Task: estimate the HSE06 result for the (201) surface of PbSn3Te4 in Cmmm (ending in PbSn3Te4 over PbSn3Te4, from the bulk band edges).
Answer: ionization energy 4.0 eV

Task: estimate the r2SCAN+rVV10 result for the (1 1 0) surface plane of orthorhombic K2S3 in #36 (top layer K, then S and S, from the bulk band edges).
Answer: ionization energy 4.0 eV

Q: What does r2SCAN give for the (1 0 -1) surface plane of monoclinic RuGaO4 in #14 (top layer 2 O, then GaRu, from the bulk band edges)?
A: The ionization energy is 7.3 eV.

Task: estimate the HSE06 result for the (0 1 0) surface plane of wurtzite-derived BeSiN2 (top layer BeSiN2, then BeSiN2, from the bulk band edges).
Answer: ionization energy 7.6 eV

Task: estimate the r2SCAN result for the (1 0 0) surface plane of orthorhombic Cu2CaO3 in #59 (top layer Cu2CaO3, then Cu2CaO3, from the bulk band edges).
Answer: ionization energy 4.6 eV

Q: What does r2SCAN give for the (1 0 0) surface plane of orthorhombic Ti3Zr2Pb5O15 in #25 (top layer Zr2Ti3O10, then Pb5O5, from the bulk band edges)?
A: The ionization energy is 5.6 eV.

Task: estimate the HSE06 result for the (21-30) surface plane of trigonal BaBAsO5 in #152 (top layer O (out of BO2), then O (out of BO2), BaAsO (out of Ba2BAs2O), O, O, BaAs (out of BaAsO), BO (out of BO2), O, O, O, 2 O, BO2, BaBAsO (out of Ba2BAs2O), O, O, BaAs (out of BaAsO) and BO2, from the bulk band edges).
Answer: ionization energy 8.1 eV

Task: estimate the r2SCAN result for the (10-11) surface plane of trigonal Mn2FeC6N6 in #162 (top layer half a plane of N, then C, half a plane of N and MnC, from the bulk band edges).
Answer: ionization energy 8.5 eV